When a neutral O vacancy (site 1 of 2) in La2NiGaO6 [C2/m] (40-atom cell, μ_i = μ_i(pure element)) is calculated with HSE06 (remark: doubtful: it includes the strain energy of another functional's geometry), the formation energy is 2.16 eV.
When a neutral N interstitial defect in Au6Si [P4/mmm] (28-atom supercell, Si-rich conditions) is calculated with r2SCAN (remark: doubtful), the formation energy is 2.09 eV.
When a neutral Sc vacancy (11-fold site) in Sc6CuTe2 [P-62m] (27-atom cell, μ_i = μ_i(pure element)) is calculated with PET-OMAD-S (machine-learned potential), the formation energy is 1.68 eV.
When a neutral Pd vacancy in YPd4P2 [P42/mnm] (28-atom cell, μ_i = μ_i(pure element)) is calculated with r2SCAN, the formation energy is 1.04 eV.
When a neutral C vacancy (next to 3 Ti and 3 Zr) in Zr2WTi2C5 [R3m] (40-atom cell, μ_i = μ_i(pure element)) is calculated with r2SCAN, the formation energy is 1.45 eV.
We ran PBEsol on a neutral Ga interstitial in Ba2In3Ga4Sn [P-4m2] (30-atom cell, μ_i = μ_i(pure element)) (remark: doubtful) and found that its formation energy is 1.70 eV.
When a neutral Ag vacancy in MgY3Ag4 [P4/mmm] (32-atom cell, μ_i = μ_i(pure element)) is calculated with rev-vdW-DF2 (remark: doubtful: it includes the strain energy of another functional's geometry), the formation energy is 1.31 eV.
When a neutral N vacancy (site 1 of 6) in TiVW4N6 [Pm] (24-atom cell, μ_i = μ_i(pure element)) is calculated with rev-vdW-DF2 (remark: doubtful: it includes the strain energy of another functional's geometry), the formation energy is 1.88 eV.
We ran r2SCAN on a neutral As-on-Se antisite in Y8As4PSe3 [R-3m] (32-atom cell, from the pure elements) and found that its formation energy is 0.51 eV.
We ran r2SCAN on neutral Pt on the Co site in CoPt4 [I4/mmm] (25-atom supercell, Co-rich conditions) and found that its formation energy is 0.49 eV.
When a neutral Al-on-P antisite in In2Al2PSb3 [Pm] (32-atom cell, from the pure elements) is calculated with r2SCAN (remark: doubtful), the formation energy is 2.04 eV.
When neutral Sn on the Ga site in Mg3GaSn4 [Pmmm] (32-atom cell, μ_i = μ_i(pure element)) is calculated with PBEsol, the formation energy is 0.10 eV.
When neutral Ga on the Zn site in ordered Mg0.75Zn0.25Ga [P-1] (32-atom cell, μ_i = μ_i(pure element)) is calculated with HSE06 (remark: doubtful: it includes the strain energy of another functional's geometry), the formation energy is -0.07 eV.
When neutral Ta on the Sb site in Ti2TaSb [P42/mmc] (32-atom cell, μ_i = μ_i(pure element)) is calculated with rev-vdW-DF2 (remark: doubtful: it includes the strain energy of another functional's geometry), the formation energy is 0.27 eV.
We ran SCAN+rVV10 on neutral Se on the S site (site 2 of 4) in Hf3TaS4Se4 [Cm] (24-atom cell, μ_i = μ_i(pure element)) (remark: doubtful: it includes the strain energy of another functional's geometry) and found that its formation energy is 0.59 eV.
When a neutral As vacancy (site 4 of 4) in Al3As2Sb [Pm] (48-atom cell, μ_i = μ_i(pure element)) is calculated with r2SCAN, the formation energy is 4.43 eV.
We ran r2SCAN on a neutral Pu vacancy in PuNi2Si2 [I4/mmm] (40-atom cell, μ_i = μ_i(pure element)) (remark: doubtful: it includes the strain energy of another functional's geometry) and found that its formation energy is 4.13 eV.
When a neutral Cd vacancy in K4CdBr6 [R-3c] (44-atom cell, μ_i = μ_i(pure element)) is calculated with PBEsol, the formation energy is 4.68 eV.
We ran PBEsol on a neutral Se vacancy (site 1 of 2) in Cu2ZnSiSSe3 [P1] (40-atom cell, μ_i = μ_i(pure element)) and found that its formation energy is 2.71 eV.
When a neutral H interstitial defect in NaLi2AcP2 [P-3m1] (54-atom cell, μ_i = μ_i(pure element)) is calculated with rev-vdW-DF2 (remark: doubtful: it includes the strain energy of another functional's geometry), the formation energy is 0.82 eV.
When a neutral Te interstitial in WMo3S7Te [Pm] (24-atom cell, from the pure elements) is calculated with optB88-vdW (remark: doubtful: it includes the strain energy of another functional's geometry), the formation energy is 3.18 eV.
We ran LDA on a neutral Na vacancy in a sheet of NaTaOCl4 (28-atom cell, μ_i = μ_i(pure element)) (remark: doubtful: it includes the strain energy of another functional's geometry) and found that its formation energy is 4.74 eV.
When a neutral V interstitial in Mo3VS6Se2 [Cm] (24-atom cell, from the pure elements) is calculated with rVV10 (remark: doubtful: the cells may differ in a second way, such as a distortion that only some of them made, so their differences needn't come from the stated change), the formation energy is -0.47 eV.
We ran PET-MAD-S 1.6 (machine-learned potential) on a neutral La vacancy (next to 2 C, 1 N and 3 O) in La6CN2O3 [C2/m] (36-atom cell, μ_i = μ_i(pure element)) and found that its formation energy is 3.37 eV.